clean Ru(0001), reaction Ru(tmm)(CO)3 → Ru(tmm)(CO)2* + CO* (Ru(tmm)(CO)3 = tricarbonyl(trimethylenemethane)ruthenium) at a full inhibitor layer of trichloro(propyl)silane (bound by Si(nPr)Cl3 → SiC3H7Cl* + 2 Cl*; 1.3 per nm²), cell footprint 1.57 nm² by r2SCAN+rVV10 (remark: the inhibitors move aside, over an unknown barrier) => q_Bader of the reacting C atom at the transition state 0.74 e